Simulation summary

r²SCAN+rVV10 gives the reaction Si-CH3 + H2S → Si-SH + CH4 of one molecule with one Si-CH3 bond in amorphous porous organosilicate (SiCOH) with a 2:3 molar ratio of methyl groups to silicon (Si₂₇C₁₈O₄₅H₅₄ structural model) (at one 1.84 Å bond picked for a low transition state, with the attacked Si bonded to 3 O and 1 C, and the leaving C to 3 H and 1 Si at angles of 111°, 111° and 112° to the bond) (remark: barely checked against measurements; the glass is a bond-switching model; probably about 0.2 eV too low, to judge by coupled cluster on molecules) a transition-state energy relative to the gas-phase molecule and pristine glass of 2.05 eV and an ETS − E(lowest state of the molecule beside the bond) of 2.38 eV.
r2SCAN gives an In atom (bonded to 5 O; 2.72 Å from the defect) at an O vacancy holding two H (charge +2; as one H on metal and a hydroxyl; the missing O was bonded to 2 In and 1 Ga; nearest metals Ga at 1.8 Å, In at 2.0 Å, In at 2.3 Å, In at 3.2 Å and In at 3.5 Å) in a-In–Ga–Zn–O with cation ratio In:Ga:Zn = 10:1:1 (remark: such values missed their lab check, which had only other elements; a learned potential made the glass) a quadrupole coupling constant C_Q of ¹¹⁵In of 234 MHz and a quadrupole asymmetry parameter η of 0.83.
r2SCAN gives the bound B–vacancy pair, with the vacancy on the Al site, in Al1 C1 Ta2 in P6₃/mmc (B next to 4 Al and 6 Ta) a Bader charge on B of -1.34 e and a B Bader volume of 17.0 Å^3.
harmonic transition-state theory on RPBE//rev-vdW-DF2 gives the RhCl(CO)₂* + Si* → Rh(CO)₂* + SiCl* step on the (100) surface of Rh (remark: a lower path, on which other bonds change too, may exist) a lg(kf/s⁻¹) at 200 °C, site-normalised, unit coverages of 6.2, a lg(kf/s⁻¹) at 300 °C, site-normalised, unit coverages of 7.4, a lg(kf/s⁻¹) at 400 °C, site-normalised, unit coverages of 8.3 and a lg(k_rev/s⁻¹) at 300 °C, site-normalised, unit coverages of 1.9.
r²SCAN+rVV10 gives Zn/Ge co-substituted wurtzite GaN with cation-site fractions of 12.5% Zn and 12.5% Ge (stress-free, one quasi-random Ga36Zn6Ge6N48 cell) an effective coordination number of N of 3.9 and an average bond length of N of 1.939 angstrom.
rev-vdW-DF2 gives N(CH₃)₃ adsorbate on Ni₂Al₃(10-11), Al-terminated a nearest-neighbour N_ads–Al_surf distance of 2.22 angstrom and a longest C–N bond in the adsorbed species of 1.49 angstrom.
r²SCAN+rVV10 predicts that one O atom on free-standing monolayer h-BN with a 21.8° tilt grain boundary of pentagons and heptagons containing B–B bonds (the relaxed defect's two sides differ, and one is called the upper, where it lands from above) has a guest harmonic frequency ω (highest mode, sheet held rigid) of 871 cm⁻¹, a 2nd highest harmonic vibrational frequency of the guest (sheet fixed) of 739 cm⁻¹ and a harmonic frequency of the adsorbate's 3rd highest mode (substrate held fixed) of 419 cm⁻¹.
LAK on r²SCAN geometries gives a Ga atom (bonded to 4 O; 2.46 Å from the defect) at interstitial H (charge +1; as a hydroxyl; nearest metals Ga at 2.4 Å, Ga at 2.5 Å, Ga at 2.5 Å, Ga at 2.6 Å and Ga at 3.0 Å) in Ga₂O₃ with an amorphous structure (remark: such values missed their lab check; a learned potential made the glass) a gallium-71 quadrupolar coupling C_Q of -7.6 MHz.
HISS predicts that Co on Ti's site in anatase TiO2 in I41/amd (net spin 1 μB at charge 0 and 2 μB at charge -1, in a metastable form at charge -1) (remark: the same atoms are lower as another defect; a lower electronic state was found; such barriers missed their lab check, and real ones can be far lower) has a classical barrier for electron capture at charge state 0 (configuration-coordinate diagram) of 1.00 eV and a Marcus activation energy for electron capture by the defect in charge state 0 of 0.72 eV.
r²SCAN on HSE06 geometries gives Pt_Si in zinc blende SiC (3C polytype, charge +1, spin 1/2, about C1 symmetry, nucleus: Si with 4 C at 1.86 to 1.88 Å, 3.12 Å from the atom with the most spin) (remark: the isotropic part lacks core polarization) an isotropic ²⁹Si hyperfine parameter A_iso of 12.7 MHz and a silicon-29 dipolar hyperfine coupling constant (A∥ − A_iso)/2 of 0.29 MHz.
r²SCAN+rVV10 gives polar orthorhombic (Pca21) HfO2 with Sr on 3.12% of the cation sites and W on 3.12% of the cation sites (stress-free, one quasi-random Hf30SrWO64 cell) an effective coordination number of Sr of 6.8, an average bond length of Sr of 2.375 angstrom, an effective coordination number of Hf of 6.7, an average bond length of Hf of 2.130 angstrom, an effective coordination number of W of 6.3 and an average bond length of W of 1.973 angstrom.
r2SCAN predicts that Si on Se's site in zinc-blende ZnSe in F-43m (neutral, 2 unpaired electrons) (remark: rough, as its electronic state depends on the k-points) has a nearest-neighbor Si–Zn distance of 2.37 angstrom, a Si–Zn stretching force constant for the nearest Zn atom of 4.2 eV/Å², a d(Si–Zn) for the 2nd–3rd nearest Zn atoms of 2.43 angstrom, a k_stretch(Si–Zn) for the 2nd–3rd closest Zn atoms to Si of 2.7 eV/Å², an interatomic distance r(Si–Zn) to the 4th closest Zn atom of 2.49 angstrom and a Si–Zn stretching force constant for the 4th nearest Zn atom of 2.4 eV/Å².
LAK ΔSCF on r²SCAN geometries gives an O atom (neighbours Ga at 1.81 Å (which has 4 O), Ga at 1.86 Å (4 O), Ga at 1.93 Å (5 O)) in amorphous indium-gallium oxide (1:5 In:Ga) (defect-free, quenched sample 5) (remark: not checked against measurements; a learned potential made the glass) an O 1s chemical shift in binding energy, referenced to the average of all O sites in the defect-free film of 0.00 eV.
r2SCAN predicts that a Zn atom (bonded to 4 O; 2.51 Å from the defect) at interstitial H (charge +1; as a hydroxyl; nearest metals Zn at 2.4 Å, Zn at 2.5 Å, In at 2.6 Å, Ga at 2.6 Å and Ga at 2.8 Å) in a-In–Ga–Zn–O with cation ratio In:Ga:Zn = 4:1:1 (remark: not checked against measurements; a learned potential made the glass; without the cell's charged background, about 0.2 eV higher per unit of positive charge; with the core hole its sign may differ) has a Zn 1s XPS binding energy shift (initial-state approximation) referenced to the mean of all Zn sites in the defect-free film of 0.23 eV and a change in the atom's initial-state Zn 1s binding energy on introducing the defect of 0.46 eV.
ωB97M-V//ωB97X-D3(BJ) predicts that the gas-phase abstraction Ta((CH3)3CN)(N(CH3)2)3 + OH → Ta(CH3C(CH2)(CH3)N)(N(CH3)2)3 + H2O (remark: this method missed its lab check on transition metals' reaction enthalpies) has a ΔH_rxn at 298 K of -59.2 kJ/mol, a molar Gibbs energy change on reaction at 100 °C and a pressure of 1 bar of -68.8 kJ/mol, a molar Gibbs energy change on reaction at 200 °C and a pressure of 1 bar of -71.5 kJ/mol, a molar Gibbs energy change on reaction at 300 °C and a pressure of 1 bar of -74.3 kJ/mol and a molar Gibbs energy change on reaction at 400 °C and a pressure of 1 bar of -77.2 kJ/mol.
PBEsol on r²SCAN+rVV10 geometries predicts that perovskite SrHfO₃ with 2 Bi substituting for Sr and 1 Sr vacancy per 8 formula units (lowest arrangement found, stress-free, space group Pm, pseudocubic axes a ≤ b ≤ c) (remark: not checked against measurements) has a mean Born effective charge Z*aa of Sr of 2.53 e, a site-averaged b-axis Born effective charge of strontium of 2.58 e, a ⟨Z*cc⟩ of Sr of 2.61 e, a mean Born effective charge Z*aa of Bi of 5.03 e, a site-averaged b-axis Born effective charge of bismuth of 3.43 e and a ⟨Z*cc⟩ of Bi of 4.30 e.
r²SCAN+rVV10//rev-vdW-DF2 predicts that SiH₃SiH₂ on Ni/Si-terminated NiSi(111) with 8.6 preadsorbed CO per nm² (1.16 nm² cell) (remark: the same calculation in rev-vdW-DF2 missed its lab check on clean surfaces; the surface itself rearranges; the layer rearranges into a higher form than its reference, and a lower one may exist) has a formation energy ΔEf with respect to gaseous SiH₄ and H₂ of 0.34 eV and a change in adsorption energy relative to the clean surface (positive = weaker binding) of 1.41 eV.
LAK on r²SCAN geometries predicts that an O atom (bonded to 3 Ga and 1 Zn; 3.31 Å from the defect) at an O vacancy (charge +2; the missing O was bonded to 2 Ga and 1 Zn; nearest metals Ga at 1.9 Å, Ga at 2.2 Å, Zn at 2.5 Å, Ga at 3.4 Å and Ga at 3.5 Å) in amorphous gallium-zinc oxide (2:1 Ga:Zn) (remark: such values missed their lab check; a learned potential made the glass) has an oxygen-17 quadrupolar coupling C_Q of 2.22 MHz.
RPBE//rev-vdW-DF2 predicts that the dissociation of adsorbed (CH₃)₃CNH₂ into CH₃C(CH₂)(CH₃)NH₂* and H* on Ru(0001) bearing 1.3 2,4-dimethylpentadienyl per nm² (1.59 nm² cell, dmpd: 2,4-dimethylpentadienyl) (remark: the clean surface's cell may differ in width) has a transition-state energy relative to that on the clean surface, both referenced to the gas phase of 0.37 eV.
r2SCAN gives a Zn atom (bonded to 4 O; 3.94 Å from the defect) at an O vacancy holding one H (charge -1; as H on metal; the missing O was bonded to 1 In, 1 Ga and 1 Zn; nearest metals Zn at 1.7 Å, Ga at 1.7 Å, In at 2.3 Å, In at 2.8 Å and Zn at 3.2 Å) in a-In–Ga–Zn–O with cation ratio In:Ga:Zn = 2:1:3 (remark: not checked against measurements; a learned potential made the glass; it may ionize in a larger cell; metals trap two of the electrons, and in HSE06 such forms are almost never as stable as charge +1; without the cell's charged background, about 0.2 eV higher per unit of positive charge; with the core hole its sign may differ) a Zn 1s XPS binding energy shift (initial-state approximation) referenced to the mean of all Zn sites in the defect-free film of -0.22 eV and a change in the atom's initial-state Zn 1s binding energy on introducing the defect of -0.10 eV.
HSE06 gives an O vacancy holding one H in amorphous In-W-Zn oxide (In:W:Zn = 3:1:2) (Fermi level at the conduction band minimum, against ½O2 and ½H2) (remark: a learned potential made the glass; not checked against measurements; single trapped electrons weren't searched, and may be lower in hybrids) a formation energy spread (1σ) over sites at charge +1 of 0.27 eV.
r2SCAN gives an O atom (bonded to 2 Ga and 1 Zn; 3.36 Å from the defect) at an O vacancy holding one H (charge -1; as H on metal; the missing O was bonded to 1 In, 1 Ga and 1 Zn; nearest metals Ga at 1.6 Å, Zn at 1.7 Å, In at 2.5 Å, Zn at 3.2 Å and Ga at 3.2 Å) in a-In–Ga–Zn–O with cation ratio In:Ga:Zn = 1:2:1 (remark: not checked against measurements; a learned potential made the glass; metals trap two of the electrons, and in HSE06 such forms are almost never as stable as charge +1; without the cell's charged background, about 0.2 eV higher per unit of positive charge; with the core hole its sign may differ) an O 1s XPS binding energy shift (initial-state approximation) referenced to the mean of all O sites in the defect-free film of 0.13 eV and a change in the atom's initial-state O 1s binding energy on introducing the defect of 0.08 eV.
TASK gives H-decorated O vacancy near the interface of amorphous HfO₂ on amorphous Al₂O₃ (1.9 Å into the amorphous HfO2 from interface 1) (remark: one site in one model; one charge is only metastable; the passivant doesn't stay bonded at the defect; a nearby site is lower; a lower state of another sort isn't counted; includes a wider rearrangement of the stack; its depth differs with its charge; the same calculation in HSE06 missed its lab check) a +2/+1 CTL referenced to the VBM of amorphous HfO₂ of -0.05 eV.
PBEsol gives a rutile-type TiO₂–GeO₂ superlattice with (101) interfaces (1 and 3 cation planes in turn, stress-free, space group P21/c, the ideal rutile cell's axes, single domain at 0 K and fixed strain) (remark: the same calculation in r2SCAN+rVV10 missed its lab check; undoped rutile TiO2 comes out much too soft) a relative permittivity perpendicular to the layers, evaluated between ±1 MV/cm of 22.3, a P(1 MV/cm) − P(0) normal to the layers of 1.89 μC/cm² and an energy storage density (ESD) for a cross-plane field of 1 MV/cm of 0.93 J/cm³.